Computed values

DFT (r2SCAN) gives O-deficient site (V_O) with 2 H added, close to the a-HfO<sub>2</sub>/a-In<sub>2</sub>O<sub>3</sub> interface (at a depth of 1.0 Å in amorphous HfO<sub>2</sub> from interface 1) (remark: one site in one model; one charge is only metastable; the passivant doesn't stay bonded at the defect; the same calculation in HSE06 missed its lab check) a +4/+2 CTL referenced to the VBM of amorphous In<sub>2</sub>O<sub>3</sub> of 1.64 eV.